crystal, symmetry, case, theory, result
geikielite (TiMgO3), -, uniaxial strain ∥ [0001]: -1.5%, r2SCAN meta-GGA, energy difference ΔE with respect to the unstrained lattice 1.960 meV per atom; σ_uniaxial (tensile > 0) -3.777 GPa
Ba2TiSnO6, P4/mmm, +1.8% shear strain between [001] and [110], rigid-ion Morse (force field), energy difference ΔE with respect to the unstrained lattice 1.515 meV per atom; tangential stress 2.010 GPa